Calculated properties

When Hf2TiSe6 (R-3) is calculated with HSE06+D3(BJ), the lowest zone-center optical phonon frequency (negative if imaginary) is 60.21 cm-1.
We ran DFT-r2SCAN on Zn4Hg4Se3S5 (P1) and found that its effective mass of electrons is 0.09 m_e.